First-principles data

1. a-HfO2 (6.7 OH/nm²), reaction [C4H9S]* + Hf(NEtMe)4 → NEtMe* + [C4H9S]Hf(NEtMe)3 (Hf(NEtMe)4 = tetrakis(ethylmethylamido)hafnium) at a full inhibitor layer of butanethiol (bound by BuSH + OH* → C4H9S* + H2O; 3.3 per nm²), less one molecule per cell,, 1.19 nm² cell: rev-vdW-DF2//r²SCAN+rVV10 (remark: not checked against measurements; one patch of a glass that a learned potential made) reaction energy before product desorption, relative to the separated reactants 0.50 eV
2. low-density amorphous InGaZnO4 (4.75 g/cm³), O atom (bonded to 2 Ga and 1 Zn; 2.77 Å from the defect) at an O vacancy holding one H (charge -1; as H on metal; the missing O was bonded to 1 Ga and 3 Zn; nearest metals Ga at 1.7 Å, Zn at 1.8 Å, Zn at 2.1 Å, Ga at 3.7 Å and In at 3.7 Å): DFT-r2SCAN (remark: not checked against measurements; a learned potential made the glass; it may ionize in a larger cell; metals trap two of the electrons, and in HSE06 such forms are almost never as stable as charge +1; without the cell's charged background, about 0.2 eV higher per unit of positive charge; with the core hole its sign may differ) O 1s binding energy shift in the initial-state approximation, relative to the O mean in the pristine film -0.49 eV, initial-state ΔBE(O 1s) vs. the same atom without the defect 0.02 eV
3. clean ruthenium (0001) surface, reaction [C5H14NSi]* + SiH(NMe2)3 → NMe2* + [C5H14NSi]SiH(NMe2)2* (SiH(NMe2)3 = tris(dimethylamino)silane) at a full inhibitor layer of (dimethylamino)trimethylsilane (bound by SiMe3(NMe2) → SiC5H14N* + ½ H2; 1.9 per nm²), 1.57 nm² cell, gas at 10 Pa: transition-state theory on rev-vdW-DF2//r²SCAN+rVV10 (remark: not checked against measurements; from a constrained structure, not a true saddle; with estimated vibrations) common logarithm of the forward reaction rate coefficient (per second, from the adsorbed state) at 250 °C -31.3
4. a-SiO2 (4.1 OH/nm²), reaction [C4H12NSi]* + Ru(C6H6)(chd) → [C4H12NSi]Ru(C6H6)* + chd (Ru(C6H6)(chd) = (benzene)(1,3-cyclohexadiene)ruthenium) at a full inhibitor layer of bis(dimethylamino)dimethylsilane (bound by SiMe2(NMe2)2 + H* → SiC4H12N* + C2H7N; 2.1 per nm²), 1.45 nm² cell: rev-vdW-DF2//r²SCAN+rVV10 (remark: not checked against measurements; one patch of a glass that a learned potential made; the separated products may be too high; the slab has a lower form) reaction energy from the separated reactants to the separated products 2.56 eV
5. unsupported 6-cation-layer slab model of the rutile (P42/mnm) TiO2 (110) surface, 2×1 cell, bare: one-shot HSE06 on r²SCAN+rVV10 orbitals and geometries (remark: not checked against measurements; one-shot gaps come out too wide in this compound; the k-mesh can miss a band edge) average bulk-based EA of the two surfaces 4.33 eV